With r²SCAN with half a core hole, we obtain for an O atom (neighbours Ga at 1.82 Å (which has 4 O), Zn at 1.94 Å (4 O), In at 2.13 Å (5 O)) in amorphous InGaZnO_x (In/Ga/Zn molar ratio 2/3/1) (defect-free, quenched sample 5, 1 eV broadening, energy scale calibrated to ZnO's measured peak) (remark: not checked against measurements; a learned potential made the glass) an O K-edge XAS peak cross-section (1st of 2 peaks) of 0.81 Mb and an O K-edge XANES peak height (absolute cross section, 2nd of 2 peaks) of 1.04 Mb. With r²SCAN with a full core hole, we obtain for an O atom (neighbours Ga at 1.84 Å (which has 4 O), Ga at 1.89 Å (4 O), Zn at 1.96 Å (4 O)) in amorphous InGaZnO_x (In/Ga/Zn molar ratio 1/4/1) (defect-free, quenched sample 7, 1 eV broadening, energy scale calibrated to ZnO's measured peak) (remark: not checked against measurements; a learned potential made the glass) an O K-edge XAS peak cross-section (1st of 3 peaks) of 1.18 Mb, an O K-edge XANES peak height (absolute cross section, 2nd of 3 peaks) of 1.01 Mb and a maximum cross-section of the 3rd of 3 peaks in the O K-edge absorption spectrum of 0.38 Mb. With LAK with a full core hole on r²SCAN geometries, we obtain for an O atom (neighbours Ga at 1.86 Å (which has 4 O), In at 2.09 Å (5 O), In at 2.21 Å (6 O)) in InGaZnO₄ (amorphous, low density, 4.75 g/cm³) (defect-free, quenched sample 8, 1 eV broadening, energy scale calibrated to ZnO's measured peak) (remark: not checked against measurements; a learned potential made the glass) an O K-edge XAS peak cross-section (1st of 2 peaks) of 0.90 Mb and an O K-edge XANES peak height (absolute cross section, 2nd of 2 peaks) of 0.90 Mb.